DFT results

r2SCAN+rVV10//rev-vdW-DF2 run on the reaction SiH3N(C(CH3)(NCH3))(CH3)* → Me-amd* + SiH3* on Ni/Si-terminated NiSi(111), Me-amd: N,N'-dimethylacetamidinate (remark: not checked against measurements) finished: ΔrE for separately adsorbed species = -0.41 eV
rev-vdW-DF2 run on the reaction HCHO* → CH2* + O* on Co(0001) (remark: not checked against measurements) finished: ΔrE for separately adsorbed species = -0.72 eV
optB88-vdW//rev-vdW-DF2 run on dissociation of adsorbed Al(CH₃)ClI into adsorbed Al(CH₃)I and Cl on the Al/Sc-terminated Al₃Sc(111) surface (remark: this method puts whole depositions too far uphill) finished: ΔrE for separately adsorbed species = 0.02 eV
RPBE//rev-vdW-DF2 run on the reaction Ta(CH3)I4* → TaI4* + CH3* on Al-terminated Al3Ta(110) (remark: this method puts whole depositions too far uphill) finished: ΔrE for separately adsorbed species = -1.04 eV
optB88-vdW//rev-vdW-DF2 run on dissociation of adsorbed CH₃CHO into adsorbed CH₃CO and H on the Co/Si-terminated CoSi₂(110) surface (remark: not checked against measurements) finished: ΔrE for separately adsorbed species = 0.47 eV
r2SCAN+rVV10//rev-vdW-DF2 run on the reaction Ir(CH2CHCH2)(CO)2* → Ir(CH2CHCH2)(CO)* + CO* on Al/Ir-terminated IrAl(110) (remark: this method puts whole depositions too far uphill) finished: ΔrE for separately adsorbed species = -0.53 eV
RPBE//rev-vdW-DF2 run on surface reaction CNH₂* → CNH* + H* on the Si-terminated IrSi(011) surface (axes b < a < c) (remark: not checked against measurements) finished: ΔrE for separately adsorbed species = 0.03 eV
RPBE//rev-vdW-DF2 run on the reaction BHN(CH3)2* → N(CH3)2* + BH* on Mo(111) (remark: not checked against measurements) finished: ΔrE for separately adsorbed species = 0.13 eV
RPBE//rev-vdW-DF2 run on dissociation of adsorbed AlH(CH₃)F into adsorbed Al(CH₃)F and H on the Al/Rh-terminated RhAl(110) surface (remark: this method puts whole depositions too far uphill) finished: ΔrE for separately adsorbed species = 0.04 eV
r2SCAN+rVV10//rev-vdW-DF2 run on CH₃C(C)(CH₂)NH₂* → CH₃C(C)CH₂* + NH₂* on the Mo/N-terminated β-Mo₂N(001) surface (remark: not checked against measurements) finished: ΔrE for separately adsorbed species = -0.58 eV
HSE06-D3(BJ)//r2SCAN+rVV10 with a ωB97M-V cluster correction run on mono-F-terminated Si(100)-(2×1) (one F bonded to each dimer atom), etch step (*Si)2SiF2 → the surface without it + SiF2(g) (SiF2 leaving; once the site has reacted with 1 F2), A = 1.18 nm² per surface cell (remark: not checked against measurements) finished: reaction energy to the adsorbed products, before desorption = 2.57 eV
r2SCAN+rVV10//rev-vdW-DF2 run on dissociation of adsorbed AlH(CH₃)₂ into adsorbed Al(CH₃)₂ and H on the Al/Co-terminated CoAl(110) surface (remark: this method puts whole depositions too far uphill; the slab's lower magnetic state isn't used) finished: ΔrE for separately adsorbed species = 0.01 eV